DFT results

When Nb₂Ta₂Ti₂C₃ (C2/m) is calculated with rev-vdW-DF2, the average volume per atom is 13.7 Å^3/atom. We ran PET-MAD-S 1.6 (machine-learned potential) on Rh₃V₂ (Immm) and found that its average volume per atom is 13.7 Å^3/atom. We ran PET-OMat-S (machine-learned potential) on TlLi₂AsS₄ (I4̄2m) and found that its VRH shear modulus G is 11.77 GPa, its aggregate Young's modulus Y (VRH) is 30.87 GPa, its stiffness matrix element C11 is 50.35 GPa, its stiffness matrix element C12 is 27.87 GPa, its stiffness matrix element C13 is 19.08 GPa and its stiffness matrix element C33 is 28.46 GPa. We ran SCAN on LiSeAsS (Cm) (+1% biaxial strain in the (100) plane, other dimensions held) and found that its conduction-band effective mass is 0.13 m_e. We ran PET-MAD-S 1.6 (machine-learned potential) on Al₄Ga₂P₃Sb₃ (Pmm2) and found that its lowest optical-branch frequency at the BZ center (negative for an imaginary mode) is 47.94 cm⁻¹. We ran PBEsol on GaIn₄Mg₄ (Cm) and found that its average volume per atom is 22.1 Å^3/atom. We ran PBEsol on Bi₂RuKO₆ (R3) (ε_biax = -1.2% in the (0001) plane) and found that its average volume per atom is 14.9 Å^3/atom. When PbMgSSe (R-3m) is calculated with r2SCAN, the average volume per atom is 23.4 Å^3/atom. We ran PBEsol on SnSb₃ (R3̄m) (uniaxial [112̄0] strain of +1%) and found that its average volume per atom is 28.8 Å^3/atom. We ran r2SCAN on ordered ScHf₀.₅Zr₁.₅Zn₃ (I4mm) (ε_biax = +1% in the (001) plane) and found that its unit-cell edge length a is 4.714 Å, its lattice parameter c is 19.80 Å, its calculated density is 7.052 g cm⁻³, its ⟨d_NN⟩ is 2.862 Å, its minimum first-shell coordination distance d_min of Zr is 2.862 Å and its longest Zr bond length in the first coordination shell is 2.908 Å. When Mg₆GeO₈ (Fm3̄m) is calculated with LDA (remark: doubtful: it includes the strain energy of another functional's geometry), the ΔH_f is -2.94 eV atom⁻¹. We ran HSE06 on Na2CO3 (P63/mmc) (-1% biaxial strain in the (0001) plane) and found that its calculated band gap is 4.97 eV. When Zn₂BaSi (R3m) is calculated with vdW-DF2, the average DOS within approximately ±0.2 eV of the Fermi level is 0.489 states/eV per atom and the mean magnitude of the group velocity on the Fermi surface is 3.947 10⁵ m/s. When AlN (F4̄3m) (pressurized to 3 GPa) is calculated with SCAN+rVV10, the conduction-band effective mass is 0.37 m_e. When Al₄ZnSb₄Te (R3m) is calculated with r2SCANh, the calculated band gap is 1.91 eV. When W₃TaS₅Te₃ (P3m1) is calculated with SevenNet-l3i5 (machine-learned potential) (remark: doubtful: it includes the strain energy of another functional's geometry), the ΔH_f is -0.54 eV atom⁻¹.